First-principles data

## Sc6SiGeC2 (space group Fm-3m), +1.6% biaxial strain in the (001) plane, other dimensions held
WC results
electronic density of states near the Fermi level (within about 0.2 eV): 0.495 states/eV per atom

## InPd5As (space group P4/mmm)
r²SCAN-L results
electronic density of states near the Fermi level (within about 0.2 eV): 0.175 states/eV per atom

## Ti4IrAg (space group P4/mmm), at 8 GPa
r2SCAN results
electronic density of states near the Fermi level (within about 0.2 eV): 0.476 states/eV per atom

## Ta2VCN2 (space group Cm)
PBEsol results
electronic density of states near the Fermi level (within about 0.2 eV): 0.532 states/eV per atom
Hill shear modulus: 213.7 GPa
Hill Young's modulus E_H: 528.8 GPa
⟨ρλ⟩ (orientational average): 13.11 10⁻¹⁶ Ω m²
polycrystalline Poisson's ratio ν (Hill average): 0.237
longitudinal sound velocity v_l (polycrystalline): 7.085 km/s

## HfGe (space group Cmcm)
HSE06 results
electronic density of states near the Fermi level (within about 0.2 eV): 0.288 states/eV per atom

## MoAl2 (space group P2/m)
MS2 results
electronic density of states near the Fermi level (within about 0.2 eV): 0.677 states/eV per atom

## SnGe2C (space group R3m), at 2 GPa
r2SCAN results
electronic density of states near the Fermi level (within about 0.2 eV): 0.039 states/eV per atom

## TiRhZn (space group C2/c)
SG4 results
electronic density of states near the Fermi level (within about 0.2 eV): 0.625 states/eV per atom

## VCo2Zn (space group P4/mmm), under +1.5% shear between [110] and [001]
r2SCAN results
electronic density of states near the Fermi level (within about 0.2 eV): 1.056 states/eV per atom
average v_F: 1.813 10⁵ m/s
energy relative to the unstrained structure: 0.722 meV per atom
stress in shear: 1.355 GPa

## HfOsP (space group P-62m), on the lattice of TiOsP
BLYP results
electronic density of states near the Fermi level (within about 0.2 eV): 0.558 states/eV per atom

## VMoS2Se2 (space group P-6m2)
r²SCAN+rVV10 results
electronic density of states near the Fermi level (within about 0.2 eV): 0.265 states/eV per atom
spin polarization around the Fermi energy: -37.09 %
maximum spin magnetic moment on a single atom: 1.001 μ_B

## alpha-TiPt, biaxially strained by +1% in the (001) plane
SCAN+rVV10 results
electronic density of states near the Fermi level (within about 0.2 eV): 0.804 states/eV per atom
average v_F: 3.690 10⁵ m/s
energy relative to the unstrained structure: 4.118 meV per atom
mean in-plane normal stress in the tension-positive convention: 4.007 GPa